DFT results

formula, functional, remark, result
"β-(In0.125Ga0.875)2O3/β-Al0.5In0.25Ga1.25O3 heterojunction, coherently strained to (010)-oriented β-Al0.5In0.25Ga1.25O3", a dielectric-dependent hybrid with spin–orbit coupling, -, CBO (β-Al0.5In0.25Ga1.25O3 − β-(In0.125Ga0.875)2O3) 0.440 eV; calculated E_g(β-(In0.125Ga0.875)2O3) 4.82 eV; calculated E_g(β-Al0.5In0.25Ga1.25O3) 5.13 eV
"Al0.75Ga0.25As0.375P0.625/MgS heterojunction, coherently strained to (110)-oriented GaAs", HSE06 with spin–orbit coupling, this method failed a lab check: barrier for electrons, CBO (MgS − Al0.75Ga0.25As0.375P0.625) 0.300 eV
"In0.1875Ga0.8125As0.5625P0.4375/AlAsP (12.5% P) heterojunction, coherently strained to (001)-oriented GaAs", HSE06 with spin–orbit coupling, -, CBO (AlAs0.875P0.125 − In0.1875Ga0.8125As0.5625P0.4375) -0.00866 eV; VBO (In0.1875Ga0.8125As0.5625P0.4375 − AlAs0.875P0.125) 0.460 eV; calculated E_g(In0.1875Ga0.8125As0.5625P0.4375) 1.52 eV; calculated E_g(AlAs0.875P0.125) 1.97 eV
"HgMgS (18.75% Hg)/MgSe heterojunction, coherently strained to (110)-oriented Zn0.625Cd0.375Se", HSE06 with spin–orbit coupling, -, CBO (MgSe − Hg0.1875Mg0.8125S) 0.756 eV; VBO (Hg0.1875Mg0.8125S − MgSe) -0.181 eV; calculated E_g(Hg0.1875Mg0.8125S) 2.98 eV; calculated E_g(MgSe) 3.55 eV
In0.75Ga0.25As0.5625P0.4375/In0.375Al0.625As0.75P0.25 on InP(001), HSE06 with spin–orbit coupling, -, CBO (In0.375Al0.625As0.75P0.25 − In0.75Ga0.25As0.5625P0.4375) 0.710 eV; VBO (In0.75Ga0.25As0.5625P0.4375 − In0.375Al0.625As0.75P0.25) 0.147 eV; calculated E_g(In0.75Ga0.25As0.5625P0.4375) 0.894 eV; calculated E_g(In0.375Al0.625As0.75P0.25) 1.75 eV
AlAs0.0625P0.9375/Zn0.4375Mg0.5625S on AlAs0.0625P0.9375(110), HSE06 with spin–orbit coupling, this method failed a lab check: barrier for electrons, CBO (Zn0.4375Mg0.5625S − AlAs0.0625P0.9375) 0.453 eV
In0.5625Ga0.4375As/Al0.125Ga0.875As0.375Sb0.625 on InP(001), HSE06 with spin–orbit coupling, -, CBO (Al0.125Ga0.875As0.375Sb0.625 − In0.5625Ga0.4375As) 0.693 eV; VBO (In0.5625Ga0.4375As − Al0.125Ga0.875As0.375Sb0.625) -0.465 eV; calculated E_g(In0.5625Ga0.4375As) 0.601 eV; calculated E_g(Al0.125Ga0.875As0.375Sb0.625) 0.828 eV
"GaAsSb (31.25% Sb)/In0.125Al0.0625Ga0.8125As0.6875Sb0.3125 heterojunction, coherently strained to (001)-oriented AlAs0.875Sb0.125", HSE06 with spin–orbit coupling, -, CBO (In0.125Al0.0625Ga0.8125As0.6875Sb0.3125 − GaAs0.6875Sb0.3125) -0.0432 eV; VBO (GaAs0.6875Sb0.3125 − In0.125Al0.0625Ga0.8125As0.6875Sb0.3125) -0.0431 eV; calculated E_g(GaAs0.6875Sb0.3125) 0.862 eV; calculated E_g(In0.125Al0.0625Ga0.8125As0.6875Sb0.3125) 0.775 eV
In0.75Ga0.25As0.5625P0.4375/InP on InP(001), HSE06 with spin–orbit coupling, -, CBO (InP − In0.75Ga0.25As0.5625P0.4375) 0.214 eV; VBO (In0.75Ga0.25As0.5625P0.4375 − InP) 0.277 eV; calculated E_g(In0.75Ga0.25As0.5625P0.4375) 0.894 eV; calculated E_g(InP) 1.38 eV
"InGaAs (68.75% In)/In0.3125Al0.6875As0.875Sb0.125 heterojunction, coherently strained to (001)-oriented In0.3125Al0.6875As0.875Sb0.125", HSE06 with spin–orbit coupling, -, CBO (In0.3125Al0.6875As0.875Sb0.125 − In0.6875Ga0.3125As) 0.869 eV; VBO (In0.6875Ga0.3125As − In0.3125Al0.6875As0.875Sb0.125) 0.225 eV; calculated E_g(In0.6875Ga0.3125As) 0.485 eV; calculated E_g(In0.3125Al0.6875As0.875Sb0.125) 1.58 eV
"In0.0625Al0.5625Ga0.375As0.9375P0.0625/InP heterojunction, coherently strained to (001)-oriented In0.5Ga0.5As", HSE06 with spin–orbit coupling, -, CBO (InP − In0.0625Al0.5625Ga0.375As0.9375P0.0625) -0.452 eV; VBO (In0.0625Al0.5625Ga0.375As0.9375P0.0625 − InP) 0.283 eV; calculated E_g(In0.0625Al0.5625Ga0.375As0.9375P0.0625) 1.56 eV; calculated E_g(InP) 1.39 eV
"SiGe (90.625% Ge)/SiSn (6.25% Sn) heterojunction, coherently strained to (001)-oriented Si", HSE06 with spin–orbit coupling, -, CBO (Si0.9375Sn0.0625 − Si0.09375Ge0.90625) -0.368 eV; VBO (Si0.09375Ge0.90625 − Si0.9375Sn0.0625) 0.701 eV; calculated E_g(Si0.09375Ge0.90625) 0.513 eV; calculated E_g(Si0.9375Sn0.0625) 0.846 eV
"NaSbO3/PbSn0.25Ti0.75O3 heterojunction, coherently strained to (001)-oriented SrTiO3", a dielectric-dependent hybrid with spin–orbit coupling, this method failed a lab check: barrier for electrons, CBO (PbSn0.25Ti0.75O3 − NaSbO3) 1.11 eV
"InGaAs (68.75% In)/InAlAs (75% In) heterojunction, coherently strained to (001)-oriented In0.75Al0.25As", HSE06 with spin–orbit coupling, -, CBO (In0.75Al0.25As − In0.6875Ga0.3125As) 0.295 eV; VBO (In0.6875Ga0.3125As − In0.75Al0.25As) 0.151 eV; calculated E_g(In0.6875Ga0.3125As) 0.405 eV; calculated E_g(In0.75Al0.25As) 0.851 eV
"InGaAs (43.75% In)/Al0.375Ga0.625As0.6875Sb0.3125 heterojunction, coherently strained to (001)-oriented GaAs", HSE06 with spin–orbit coupling, -, CBO (Al0.375Ga0.625As0.6875Sb0.3125 − In0.4375Ga0.5625As) 0.671 eV; VBO (In0.4375Ga0.5625As − Al0.375Ga0.625As0.6875Sb0.3125) -0.131 eV; calculated E_g(In0.4375Ga0.5625As) 0.784 eV; calculated E_g(Al0.375Ga0.625As0.6875Sb0.3125) 1.32 eV
"HgCdTe (68.75% Hg)/MgSeTe (25% Te) heterojunction, coherently strained to (001)-oriented Zn0.5625Cd0.4375Te", HSE06 with spin–orbit coupling, a layer has next to no gap, CBO (MgSe0.75Te0.25 − Hg0.6875Cd0.3125Te) 1.39 eV; VBO (Hg0.6875Cd0.3125Te − MgSe0.75Te0.25) 1.33 eV; calculated E_g(Hg0.6875Cd0.3125Te) 0.0457 eV; calculated E_g(MgSe0.75Te0.25) 2.76 eV
"InGaAs (93.75% In)/In0.3125Al0.125Ga0.5625Sb heterojunction, coherently strained to (001)-oriented In0.875Al0.125As", HSE06 with spin–orbit coupling, -, CBO (In0.3125Al0.125Ga0.5625Sb − In0.9375Ga0.0625As) 0.972 eV; VBO (In0.9375Ga0.0625As − In0.3125Al0.125Ga0.5625Sb) -0.701 eV; calculated E_g(In0.9375Ga0.0625As) 0.322 eV; calculated E_g(In0.3125Al0.125Ga0.5625Sb) 0.593 eV
"β-(Al0.125Ga0.875)2O3/β-(Al0.375Ga0.625)2O3 heterojunction, coherently strained to (−201)-oriented β-(Al0.375Ga0.625)2O3", a dielectric-dependent hybrid with spin–orbit coupling, -, CBO (β-(Al0.375Ga0.625)2O3 − β-(Al0.125Ga0.875)2O3) 0.410 eV; calculated E_g(β-(Al0.125Ga0.875)2O3) 5.42 eV; calculated E_g(β-(Al0.375Ga0.625)2O3) 5.95 eV
"InGaAs (93.75% In)/InAlSb (25% In) heterojunction, coherently strained to (001)-oriented In0.875Al0.125As", HSE06 with spin–orbit coupling, -, CBO (In0.25Al0.75Sb − In0.9375Ga0.0625As) 1.28 eV; VBO (In0.9375Ga0.0625As − In0.25Al0.75Sb) -0.460 eV; calculated E_g(In0.9375Ga0.0625As) 0.322 eV; calculated E_g(In0.25Al0.75Sb) 1.14 eV
"ZnCdSe (25% Zn)/CdMgSe (18.75% Cd) heterojunction, coherently strained to (001)-oriented Zn0.25Cd0.75Se", HSE06 with spin–orbit coupling, -, CBO (Cd0.1875Mg0.8125Se − Zn0.25Cd0.75Se) 0.818 eV; VBO (Zn0.25Cd0.75Se − Cd0.1875Mg0.8125Se) 0.646 eV; calculated E_g(Zn0.25Cd0.75Se) 1.54 eV; calculated E_g(Cd0.1875Mg0.8125Se) 3.00 eV
InAs/In0.3125Al0.6875P0.3125Sb0.6875 on InP(001), HSE06 with spin–orbit coupling, -, CBO (In0.3125Al0.6875P0.3125Sb0.6875 − InAs) 1.10 eV; VBO (InAs − In0.3125Al0.6875P0.3125Sb0.6875) -0.246 eV; calculated E_g(InAs) 0.319 eV; calculated E_g(In0.3125Al0.6875P0.3125Sb0.6875) 1.17 eV
"MgSe/InAlP (75% In) heterojunction, coherently strained to (110)-oriented In0.3125Ga0.6875As", HSE06 with spin–orbit coupling, this method failed a lab check: barrier for electrons, CBO (In0.75Al0.25P − MgSe) -0.367 eV
"CaSnO3/PbZr0.25Sn0.75O3 heterojunction, coherently strained to (001)-oriented NdScO3", a dielectric-dependent hybrid with spin–orbit coupling, this method failed a lab check: barrier for electrons, CBO (PbZr0.25Sn0.75O3 − CaSnO3) -0.105 eV
"CdSTe (43.75% Te)/Zn0.875Cd0.125Se0.125Te0.875 heterojunction, coherently strained to (001)-oriented ZnTe", HSE06 with spin–orbit coupling, -, CBO (Zn0.875Cd0.125Se0.125Te0.875 − CdS0.5625Te0.4375) 0.858 eV; VBO (CdS0.5625Te0.4375 − Zn0.875Cd0.125Se0.125Te0.875) -0.391 eV; calculated E_g(CdS0.5625Te0.4375) 1.29 eV; calculated E_g(Zn0.875Cd0.125Se0.125Te0.875) 1.76 eV
"In0.8125Ga0.1875As0.6875P0.3125/In0.3125Al0.6875As0.9375P0.0625 heterojunction, coherently strained to (001)-oriented In0.3125Al0.6875As0.9375P0.0625", HSE06 with spin–orbit coupling, -, CBO (In0.3125Al0.6875As0.9375P0.0625 − In0.8125Ga0.1875As0.6875P0.3125) 0.818 eV; VBO (In0.8125Ga0.1875As0.6875P0.3125 − In0.3125Al0.6875As0.9375P0.0625) 0.363 eV; calculated E_g(In0.8125Ga0.1875As0.6875P0.3125) 0.750 eV; calculated E_g(In0.3125Al0.6875As0.9375P0.0625) 1.93 eV
"β-Al0.5In0.25Ga1.25O3/β-(Al0.75Ga0.25)2O3 heterojunction, coherently strained to (010)-oriented β-Al0.25Ga1.75O3", a dielectric-dependent hybrid with spin–orbit coupling, -, CBO (β-(Al0.75Ga0.25)2O3 − β-Al0.5In0.25Ga1.25O3) 1.27 eV; calculated E_g(β-Al0.5In0.25Ga1.25O3) 5.19 eV; calculated E_g(β-(Al0.75Ga0.25)2O3) 6.71 eV
"InP/AlAs heterojunction, coherently strained to (001)-oriented In0.96Ga0.04P", HSE06 with spin–orbit coupling, -, CBO (AlAs − InP) 0.316 eV; VBO (InP − AlAs) -0.0431 eV; calculated E_g(InP) 1.39 eV; calculated E_g(AlAs) 1.67 eV
"InAs/In0.3125Al0.6875As0.4375Sb0.5625 heterojunction, coherently strained to (001)-oriented InP", HSE06 with spin–orbit coupling, -, CBO (In0.3125Al0.6875As0.4375Sb0.5625 − InAs) 1.17 eV; VBO (InAs − In0.3125Al0.6875As0.4375Sb0.5625) -0.178 eV; calculated E_g(InAs) 0.319 eV; calculated E_g(In0.3125Al0.6875As0.4375Sb0.5625) 1.31 eV
NaTa0.5Sb0.5O3/PbTiO3 on NdGaO3(001), a dielectric-dependent hybrid with spin–orbit coupling, this method failed a lab check: barrier for electrons, CBO (PbTiO3 − NaTa0.5Sb0.5O3) -1.19 eV
"InGaSb (37.5% In)/AlAsSb (75% Sb) heterojunction, coherently strained to (001)-oriented In0.125Al0.875Sb", HSE06 with spin–orbit coupling, -, CBO (AlAs0.25Sb0.75 − In0.375Ga0.625Sb) 0.432 eV; VBO (In0.375Ga0.625Sb − AlAs0.25Sb0.75) 0.504 eV; calculated E_g(In0.375Ga0.625Sb) 0.283 eV; calculated E_g(AlAs0.25Sb0.75) 1.22 eV
MgSe0.25Te0.75/MgS0.1875Se0.8125 on GaSb(001), HSE06 with spin–orbit coupling, -, CBO (MgS0.1875Se0.8125 − MgSe0.25Te0.75) -0.390 eV; VBO (MgSe0.25Te0.75 − MgS0.1875Se0.8125) 1.01 eV; calculated E_g(MgSe0.25Te0.75) 2.76 eV; calculated E_g(MgS0.1875Se0.8125) 3.38 eV
"AlAsSb (31.25% Sb)/InP heterojunction, coherently strained to (001)-oriented InP", HSE06 with spin–orbit coupling, -, CBO (InP − AlAs0.6875Sb0.3125) -0.499 eV; VBO (AlAs0.6875Sb0.3125 − InP) 0.361 eV; calculated E_g(AlAs0.6875Sb0.3125) 1.52 eV; calculated E_g(InP) 1.38 eV